Calculated properties

According to HSE06, Fe₆CAs₂ (P-31m) (under an applied pressure of 10 GPa) (remark: doubtful: it relaxed to a cell whose proportions differ from the given one's by over 8%) has a calculated energy band gap of 0.00 eV. At the PBEsol level, NaCaScF₆ (P3) shows a calculated energy band gap of 6.39 eV. At the PBEsol level, Cs4BiPO5 (Cm) shows a calculated energy band gap of 1.89 eV. According to r²SCAN, UCu₂Ge₂ (P4/nmm) has a calculated energy band gap of 0.00 eV. In experiments on UCu2Ge2 (ThCr2Si2 type, I4/mmm), the band gap is 0 eV (a metal, no gap).